With HSE06, we obtain for an O vacancy with added 2 H near the interface of amorphous Al2O3 on amorphous SiO2 (0.5 Å into the amorphous SiO2 from interface 1) (remark: one site in one model) a net spin magnetic moment in charge state 0 of 0.00 μB. Calculations on an N-vacancy center plus extra Cl in the near-interface region of the Si2N2O/Si(001) structure (located in Si, interface 1 at a distance of 0.2 Å) with HSE06 (remark: one site in one model) yield a net spin magnetic moment in charge state 0 of 0.00 μB, a nearest-neighbor distance of the Cl atom, to Si, charge state 0 of 2.107 Å and an intrinsic atomic orbital (IAO) partial charge of Cl in charge state 0 of -0.11 e. Calculations on interstitial H near the interface of Al2SiO5 on GaN(0001) (2.8 Å into the amorphous Al2SiO5 from interface 2, the N face, (000-1), of GaN against Al2SiO5, bonded to 1 O at charge +1, bonded to 1 Al at charge -1) with HSE06 (remark: one site in one model) yield a net spin magnetic moment in charge state -1 of 0.00 μB, a nearest-neighbor distance of the H atom, to Al, charge state -1 of 1.556 Å and an intrinsic atomic orbital (IAO) partial charge of H in charge state -1 of -0.27 e. Calculations on interstitial C near the interface between nitrided SiO2 and the (11-20) face of 4H-SiC (0.1 Å into amorphous SiO2 from interface 2, bonded to 1 H + 1 N + 1 Si at charge +2 and to 1 O + 2 Si at charge -2) with HSE06 (remark: one site in one model; the defect moves or rebonds away from this site) yield a net spin magnetic moment in charge state 0 of 0.00 μB, a nearest-neighbor distance of the C atom, to H, charge state 0 of 1.088 Å and an intrinsic atomic orbital (IAO) partial charge of C in charge state 0 of -0.59 e. With HSE06, we obtain for Zn on Hf's site near the interface of amorphous HfO2 on amorphous InGaZnO4 (0.5 Å into the amorphous HfO2 from interface 2, at a site bonded to 8 O) (remark: one site in one model) a net spin magnetic moment in charge state -2 of 0.00 μB, a nearest-neighbor distance of the Zn atom, to O, charge state -2 of 1.925 Å and an intrinsic atomic orbital (IAO) partial charge of Zn in charge state -2 of 1.51 e. With HSE06, we obtain for interstitial H near the interface of Al2O3 on cation-terminated In0.5Ga0.5As(001) (0.4 Å into the amorphous Al2O3 from interface 1, the upper cation-terminated (001) face of In0.5Ga0.5As against Al2O3, bonded to 1 O at charge +1, bonded to 1 In at charge -1) (remark: one site in one model) a net spin magnetic moment in charge state -1 of 0.00 μB, a nearest-neighbor distance of the H atom, to In, charge state -1 of 1.729 Å and an intrinsic atomic orbital (IAO) partial charge of H in charge state -1 of -0.15 e. With HSE06, we obtain for Li_i near the a-HfO2/a-InGaZn4O7 interface (1.6 Å into the amorphous InGaZn4O7 from interface 2, bonded to 4 O + 1 Zn at charge +1) (remark: one site in one model) a net spin magnetic moment in charge state +1 of 0.00 μB, a nearest-neighbor distance of the Li atom, to O, charge state +1 of 1.829 Å and an intrinsic atomic orbital (IAO) partial charge of Li in charge state +1 of 0.69 e. Calculations on an N vacancy near the interface of SiO2 on Si3N4 (model 2) (4.9 Å into the amorphous Si3N4 from interface 2, at a site bonded to 3 Si) with HSE06 (remark: one site in one model) yield a net spin magnetic moment in charge state -3 of 0.00 μB and a minimum Si–Si distance across the vacancy (q = -3) of 2.29 Å. Calculations on atomic sulfur (one atom) on a freestanding monolayer h-BN nanosheet with a single B-site vacancy (at the saddle point for passage through the sheet) with rev-vdW-DF2 on r²SCAN+rVV10 geometries yield a magnetic moment from the integrated net spin density of 1 μB. With RPBE-D3(0) on r²SCAN+rVV10 geometries, we obtain for one P atom + pristine 1L-WS2 (1H phase, no substrate) (at the landing position) a magnetic moment from the integrated net spin density of 1 μB. With HSE06, we obtain for interstitial O near the Al2O3/Al0.25Ga0.75N(0001) interface (5.4 Å into the Al0.25Ga0.75N from interface 2, the N face, (000-1), of Al0.25Ga0.75N against Al2O3, bonded to 2 Al + 2 Ga at charge +2, bonded to 2 Al + 1 N at charge 0) (remark: one site in one model; the defect moves or rebonds away from this site) a net spin magnetic moment in charge state +2 of 2 μB, a nearest-neighbor distance of the O atom, to Al, charge state +2 of 1.859 Å, an intrinsic atomic orbital (IAO) partial charge of O in charge state +2 of -0.78 e and a largest Hirshfeld atomic magnetic moment, on N, in charge state +2 of 0.81 μB. Calculations on an O vacancy near the interface of GeO2 on Ge(001) (2.7 Å into the amorphous GeO2 from interface 1, at a site bonded to 2 Ge) with HSE06 (remark: one site in one model; the carrier is trapped on other atoms nearby; its rebonding leaves an atom further out short of a bond; a charge may be bound only by the small cell) yield a net spin magnetic moment in charge state -1 of 1 μB, a minimum Ge–Ge distance across the vacancy (q = -1) of 4.99 Å and a largest Hirshfeld atomic magnetic moment, on Ge, in charge state -1 of 0.50 μB. With HSE06, we obtain for a Ge dangling bond (backed by three Ge) near the interface of SiO2 on Ge(001) (0.7 Å into the Ge from interface 1) (remark: one site in one model) a net spin magnetic moment in charge state 0 of 1 μB, a Ge–Ge bond length, the shortest bond of the Ge atom, in charge state 0 of 2.457 Å, an intrinsic atomic orbital (IAO) partial charge of Ge in charge state 0 of 0.05 e and a largest Hirshfeld atomic magnetic moment, on Ge, in charge state 0 of 0.51 μB. With HSE06, we obtain for Hf on Si's site near the interface of monoclinic HfO2(001) on amorphous SiO2 (d = 1.6 Å from interface 2 into a-SiO2, local coordination 4 × O) (remark: one site in one model) a net spin magnetic moment in charge state -2 of 0.00 μB, a nearest-neighbor distance of the Hf atom, to O, charge state -2 of 1.902 Å and an intrinsic atomic orbital (IAO) partial charge of Hf in charge state -2 of 1.58 e. Calculations on Ga vacancy near the interface of coherently strained Al0.25Ga0.75N on GaN(0001) (depth 4.2 Å in Al0.25Ga0.75N from interface 1, GaN Ga-face (0001) contacting Al0.25Ga0.75N, bonded to 4 N) with HSE06 (remark: one site in one model) yield a net spin magnetic moment in charge state 0 of 3 μB, a minimum N–N distance across the vacancy (q = 0) of 3.48 Å and a largest Hirshfeld atomic magnetic moment, on N, in charge state 0 of 0.62 μB. With HSE06, we obtain for a Ge dangling bond (backed by three Si) with added Cl near the interface of SiO2 on relaxed Si0.75Ge0.25(001) (Si0.75Ge0.25 side of interface 2, d = 0.6 Å) (remark: one site in one model) a net spin magnetic moment in charge state +2 of 0.00 μB, a nearest-neighbor distance of the Cl atom, to Ge, charge state +2 of 2.178 Å and an intrinsic atomic orbital (IAO) partial charge of Cl in charge state +2 of -0.29 e. With HSE06, we obtain for N on Si's site with added H near the interface of Si4O5N2 on Si(001) (3.9 Å into the Si from interface 1) (remark: one site in one model) a net spin magnetic moment in charge state 0 of 0.00 μB. Calculations on N replacing O near the interface of an amorphous Al2O3 layer on amorphous InGaZn4O7 (layer: amorphous InGaZn4O7, distance from interface 1: 1.0 Å, bonded atoms: 1 Al + 2 Ga + 1 Zn) with HSE06 (remark: one site in one model) yield a net spin magnetic moment in charge state -1 of 0.00 μB, a nearest-neighbor distance of the N atom, to Ga, charge state -1 of 1.899 Å and an intrinsic atomic orbital (IAO) partial charge of N in charge state -1 of -1.09 e. Calculations on interstitial H near the Si(111)/Si3N4 interface (d = 2.4 Å into Si from interface 2, 1-fold Si coordination for q = +1, 1-fold for q = -1) with HSE06 (remark: one site in one model) yield a net spin magnetic moment in charge state 0 of 1 μB, a nearest-neighbor distance of the H atom, to Si, charge state 0 of 1.649 Å, an intrinsic atomic orbital (IAO) partial charge of H in charge state 0 of -0.09 e and a largest Hirshfeld atomic magnetic moment, on Si, in charge state 0 of 0.29 μB. With HSE06, we obtain for an O vacancy near the interface of SiO2 on the polar faces of Al0.25Ga0.75N (a-SiO2/Al0.25Ga0.75N(000-1) N-face, interface 2, 1.4 Å into the a-SiO2, site bonded to 2 Si) (remark: one site in one model) a net spin magnetic moment in charge state +1 of 1 μB, a minimum Si–Si distance across the vacancy (q = +1) of 3.58 Å and a largest Hirshfeld atomic magnetic moment, on Si, in charge state +1 of 0.48 μB. With HSE06, we obtain for one Si atom replacing C in the vicinity of the Al2O3/4H-SiC(0001) interface (d = 0.5 Å into 4H-SiC at interface 2 (C face (000-1) facing Al2O3), bonds to 1 O + 3 Si) (remark: one site in one model) a net spin magnetic moment in charge state 0 of 0.00 μB, a nearest-neighbor distance of the Si atom, to O, charge state 0 of 1.655 Å and an intrinsic atomic orbital (IAO) partial charge of Si in charge state 0 of 0.39 e. With HSE06, we obtain for an O vacancy with added H and OH near the interface of SiO2 on Si0.5Ge0.5(001) strained to Si (Si0.5Ge0.5 side of interface 1, d = 0.3 Å) (remark: one site in one model) a net spin magnetic moment in charge state 0 of 0.00 μB. With HSE06, we obtain for a Si dangling bond (backed by three Si) with added SH near the interface of nitrided SiO2 on Si(001) (located in Si, interface 1 at a distance of 1.4 Å) (remark: one site in one model; its depth differs with its charge) a net spin magnetic moment in charge state 0 of 0.00 μB. With HSE06, we obtain for O_i near the a-Al2O3/a-In3GaZn2O8 interface (site 2.2 Å deep on the a-Al2O3 side of interface 1, coordination 1 Al + 1 In + 1 O for q = +2, 2 Al + 1 In for q = -2) (remark: one site in one model) a net spin magnetic moment in charge state +2 of 0.00 μB, an O–O bond length, the shortest bond of the O atom, in charge state +2 of 1.398 Å and an intrinsic atomic orbital (IAO) partial charge of O in charge state +2 of -0.38 e. With HSE06, we obtain for interstitial H near the interface of SiO2 on relaxed Si0.25Ge0.75(001) (Si0.25Ge0.75 side of interface 1 at 8.7 Å, 1 Ge + 1 Si bonded (q = +1) and 1 Si bonded (q = -1)) (remark: one site in one model; its depth differs with its charge) a net spin magnetic moment in charge state -1 of 0.00 μB, a nearest-neighbor distance of the H atom, to Si, charge state -1 of 1.589 Å and an intrinsic atomic orbital (IAO) partial charge of H in charge state -1 of -0.21 e. Calculations on a Si dangling bond (backed by one Ge, one O and one Si) with Sb in place of the Si near the interface of HfO2/SiO2 on Si0.5Ge0.5(001) strained to Si (d = 0.6 Å into Si0.5Ge0.5, measured from interface 1 (SiO2 on the upper (001) face of Si0.5Ge0.5)) with HSE06 (remark: one site in one model) yield a net spin magnetic moment in charge state -2 of 0.00 μB, a nearest-neighbor distance of the Sb atom, to Si, charge state -2 of 2.516 Å and an intrinsic atomic orbital (IAO) partial charge of Sb in charge state -2 of -0.17 e. With HSE06, we obtain for HfO2/GaAs(110) interface with a nearby oxygen vacancy (depth 0.0 Å into GaAs from interface 1 (top GaAs(110)/HfO2 interface), bonded to 1 Ga and 1 Hf) (remark: one site in one model) a net spin magnetic moment in charge state 0 of 0.00 μB and a shortest Ga-Hf internuclear distance across the vacancy with the defect in charge state 0 of 2.97 Å. Calculations on the O-for-N substitution at a threefold N bonded to two Ga and one Al, close to the interface between Si3N4 and the polar faces of Al0.25Ga0.75N (1.0 Å inside Al0.25Ga0.75N from interface 2, Si3N4/Al0.25Ga0.75N on the (000-1) N face) with HSE06 (remark: one site in one model) yield a net spin magnetic moment in charge state 0 of 0.00 μB, a nearest-neighbor distance of the O atom, to Al, charge state 0 of 1.816 Å and an intrinsic atomic orbital (IAO) partial charge of O in charge state 0 of -0.79 e. With HSE06, we obtain for an O vacancy near the o-Hf0.5Zr0.5O2(100)/a-Al2O3 interface (site bonded to 2 Hf and 1 Zr, 5.8 Å on the orthorhombic Hf0.5Zr0.5O2 side of interface 2) (remark: one site in one model) a net spin magnetic moment in charge state +1 of 1 μB, a shortest Zr-Hf internuclear distance across the vacancy with the defect in charge state +1 of 3.64 Å and a largest Hirshfeld atomic magnetic moment, on Zr, in charge state +1 of 0.27 μB. Calculations on one H atom on suspended 1H-MoS2 monolayer with a closest-spaced top–bottom pair of S vacancies (at the saddle point for passage through the sheet) with RPBE-D3(0) on r²SCAN+rVV10 geometries yield a magnetic moment from the integrated net spin density of 1 μB. Calculations on an As dangling bond (backed by two Ga and one Al) with added SH near the interface of Al2O3 on As-terminated GaAs(001) (in the GaAs layer, 1.0 Å from its lower arsenic-terminated (001) boundary with Al2O3 (interface 2)) with HSE06 (remark: one site in one model; the passivant also bonds to other atoms) yield a net spin magnetic moment in charge state 0 of 0.00 μB. Calculations on an O dangling bond (backed by two Hf) with added H near the interface of amorphous HfO2 on monolayer MoS2 (1.2 Å into the amorphous HfO2 from interface 2) with HSE06+D3(BJ) (remark: one site in one model) yield a net spin magnetic moment in charge state 0 of 0.00 μB.